DFT results

compound & space group & case & method & result \\
\hline
AlGeP & P3m1 & temperature: 300 & Boltzmann equation in PET-MAD, on a structure that the potential relaxed and DFT didn't & MLIP-BTE ⟨κ$_{lat}$⟩ at 300 K 40.08 W/(m K); maximum directional lattice thermal conductivity κ$_{lat}$ at T = 300 K (BTE with MLIP force constants) 47.38 W/(m K); smallest principal value of the MLIP-based BTE lattice thermal conductivity tensor at 300 K 25.47 W/(m K); ratio of maximum to minimum directional lattice thermal conductivity at 300 K from the Boltzmann transport equation with a machine learning interatomic potential 1.86; directionally averaged lattice thermal conductivity κ$_L$ of the isotopically pure crystal at 300 K from the phonon BTE with an ML potential 43.06 W/(m K); average phonon linewidth-to-frequency ratio at 300 K from the Boltzmann transport equation with a machine-learned interatomic potential 0.40 % \\
1T-molybdenum disulfide & P$\bar{3}$m1 & - & G0W0@r2SCAN & G0W0 band narrowing at the Fermi level (r2SCAN starting point) 0.00 %; r2SCAN+G0W0 occupied QP bandwidth 7.08 eV; Fermi-level renormalisation factor Z from single-shot GW on r²SCAN 0.67 \\
HfSF(201) slab & P2$_1$3 & - & DFT (r2SCAN) & work function 3.89 eV \\
Ba$_2$LaGaO$_5$ & P2$_1$/c & temperature: 300 & Boltzmann equation in the hybrid HSE06 & mean phonon thermal conductivity at 300 K from Boltzmann transport with the HSE06 hybrid functional 1.26 W/(m K); lowest principal lattice thermal conductivity (LTC) at 300 K from an HSE06 phonon BTE calculation 1.18 W/(m K); lattice thermal conductivity anisotropy ratio κ$_{max}$/κ$_{min}$ at 300 K (BTE, HSE06) 1.11; mean relative phonon linewidth at 300 K (HSE06) 4.5 %; κ$_C$/(κ$_P$ + κ$_C$) at 300 K (phonon BTE, HSE06) 35.85 % \\
ZnBeTeSe & R3m & temperature: 300 & r2SCAN+rVV10 & c-axis κ$_{lat}$ at 300 K from first-principles Boltzmann transport (r²SCAN) 19.15 W/(m K); Δκ$_L$/κ$_L$ from natural to isotopically pure composition (r2SCAN+vdW, 300 K) 9.5 % \\
Sr2Mg2As3 & C2/m & - & AMSET (on r2SCAN's bands) & electron mobility in the photodiode 33.6 cm²/(V s); hole drift mobility in the photodiode 31.0 cm²/(V s) \\
In$_2$AlSb$_3$(100) slab & I$\bar{4}$m2 & - & r2SCAN+rVV10 & γ$_{surf}$ 0.61 J/m² \\
Sr2Te5F2 & Cmcm & - & DFT (r2SCAN) & minimum ħω_p over polarizations 0.04 eV; E$_p$,mid/E$_p$,max of the three principal plasma energies 0.97; α$_{sol}$ (flat surface) 32 %; luminous transmittance in daylight (10 nm film) 74 %; −Re(ε)/Im(ε) at a wavelength of 633 nm 8.27; reflectance (633 nm) 69 % \\
ordered ZnGe$_{0.5}$Si$_{0.5}$N$_2$ & P2$_1$ & - & DD-RSH-CAM with spin-orbit coupling & calculated band gap E$_g$ 4.80 eV \\
LiZnBS$_3$ & Cc & - & DFT (r2SCAN) & maximum thickness-mode coupling k_t² for longitudinal bulk acoustic waves 8.3 %; maximum longitudinal piezoelectric coefficient d$_{33}$ 11.3 pC/N; piezoelectric coefficient e$_{33}$ along the direction of its maximum 0.58 C/m2; largest thin-film transverse piezoelectric coefficient e31,f 0.12 C/m2; piezoelectric voltage coefficient g$_{33}$ along the direction of its maximum 142.7 mV m/N; largest ratio of the squared effective piezoelectric coefficient e$_{31}$,f to the absolute permittivity 0.2 GPa \\
Li$_5$Zn$_2$Ni$_3$In$_5$O$_{15}$ & C2 & - & DFT (r2SCAN) & mean atomic volume 10.2 Å3/atom \\
LaGdAl$_2$O$_6$ & R32 & - & DFT (r2SCAN) & ΔE$_f$ -3.58 eV atom⁻¹ \\